First-principles data

trigonal CoNi8Cu6 (space group No. 164) by r2SCAN -> K0 195 GPa
tetragonal Co3NiPt4 (space group No. 99) by r2SCAN -> K0 235 GPa
monoclinic Hg2BeBr2Cl2 (space group No. 5) by r²SCAN+rVV10 -> K0 18 GPa
W2AlB4 (space group Immm) by r2SCAN -> K0 300 GPa
tetragonal PaPdIn5 (space group No. 123) by r2SCAN -> K0 81 GPa
trigonal Zn2Sb6Te4Se5S2 (space group No. 164) by r²SCAN+rVV10 -> K0 36 GPa
hexagonal Ti7C6Te (space group No. 194) by PBEsol -> K0 221 GPa
trigonal BaBi2Te2O12 (space group No. 147) by r²SCAN+rVV10 -> K0 51 GPa
cubic Co3Ni (space group No. 223) by r2SCAN -> K0 214 GPa
trigonal CoNi2 (space group No. 164) by r2SCAN -> K0 220 GPa
rhombohedral Ba9Pd6O2 (space group No. 148) by r2SCAN -> K0 29 GPa
trigonal LiInP2Se6 (space group No. 163) by r²SCAN+rVV10 -> K0 26 GPa